r2SCAN+U run on NaSrVF6 [P312, No. 149] finished: mean Bader charge (Na) = 0.90 e, mean Bader charge (Sr) = 1.76 e, mean Bader charge (V) = 2.13 e, mean Bader charge (F) = -0.80 e
r²SCAN run on Mg2PdAu2 [C2/m, No. 12] finished: states at Fermi level with spin-orbit coupling = 0.25 per eV per atom